First-principles data

| Formula | Space group | Theory | Remark | Result |
|---|---|---|---|---|
| Sr10Al4Si6O | Immm, #71 | DFT (r2SCAN) | has imaginary modes | highest phonon frequency 460 cm-1 |
| Rb2SeCl6 | Fm-3m, #225 | r²SCAN+rVV10 | - | highest phonon frequency 323 cm-1; highest longitudinal phonon frequency at gamma 321 cm-1; mean phonon frequency 135 cm-1; Debye temperature of the mean phonon frequency 260 K; widest phonon gap 73 cm-1; zero point energy 25.2 meV/atom |
| Tl2TeS3 | Pnma, #62 | r²SCAN+rVV10 | - | highest phonon frequency 349 cm-1; mean phonon frequency 128 cm-1; Debye temperature of the mean phonon frequency 245 K; widest phonon gap 82 cm-1; zero point energy 23.8 meV/atom; isochoric specific heat at 298 K 0.226 J/(g K) |
| Pt2Se3S | P-3m1 | r²SCAN+rVV10 | may be too low, without LO-TO splitting | highest phonon frequency 336 cm-1 |
| Cu2MoSe4 | I-42m | r²SCAN+rVV10 | - | highest phonon frequency 343 cm-1; highest longitudinal phonon frequency at gamma 343 cm-1; mean phonon frequency 168 cm-1; Debye temperature of the mean phonon frequency 322 K; widest phonon gap 64 cm-1; zero point energy 31.3 meV/atom |
| Rb2Tl2PdO6 | C2/m, #12 | DFT (r2SCAN) | - | highest phonon frequency 557 cm-1; highest longitudinal phonon frequency at gamma 557 cm-1; mean phonon frequency 272 cm-1; Debye temperature of the mean phonon frequency 523 K; widest phonon gap 16 cm-1; zero point energy 50.7 meV/atom |
| AgGaGeO4 | I-4, #82 | DFT (r2SCAN) | - | highest phonon frequency 861 cm-1; highest longitudinal phonon frequency at gamma 851 cm-1; mean phonon frequency 355 cm-1; Debye temperature of the mean phonon frequency 681 K; widest phonon gap 201 cm-1; zero point energy 66.0 meV/atom |
| BaMnAsO6 | P312, #149 | r²SCAN+U | may be too low, without LO-TO splitting | highest phonon frequency 702 cm-1 |